First-principles data

[PBEsol ΔSCF on r²SCAN+rVV10 geometries] Mo(110) surface with a 1/2 ML (2×1) oxygen overlayer in threefold sites, surface Mo atom (bonded to O and 10 Mo, and to O of the adsorbate; 1.1 Å below the adsorbate-free surface's top heavy atom) beside intact adsorbed tBuCOOH, surface concentration Γ = 0.89 nm⁻² (remark: its lab check passed, but had no case like this): binding energy of the Mo 3d5/2 photoemission line (zero at the Fermi level, calibrated using one measured line) = 228.15 eV, binding energy offset of the molybdenum 3d5/2 photoemission peak from the substrate's own peak = 0.26 eV